Computed values

| compound | system | functional | remark | decadic logarithm of the uptake rate ratio r(Cu(111))/r(HfO<sub>2</sub>) at 150 °C | decadic logarithm of the uptake rate ratio r(Cu(111))/r(HfO<sub>2</sub>) at 250 °C |
|---|---|---|---|---|---|
| Cu(111) (clean) vs. a-HfO<sub>2</sub> (6.7 OH nm⁻²) | initial uptake of tetrakis(tert-butoxo)hafnium after the inhibitor butanethiol (100 Pa; a layer with a one-molecule gap in each cell wherever it stays), P<sub>prec</sub> = 10 Pa | transition-state theory on r2SCAN+rVV10 (no better than guessing on published processes) | this method missed its lab check on sticking probabilities; first steps on ideal surfaces, not a film's selectivity; one patch of a glass that a learned potential made; this approach missed its lab check on selectivity; uptake on Cu(111) may be too high; uptake on HfO2 is rough | -27.4 | -21.9 |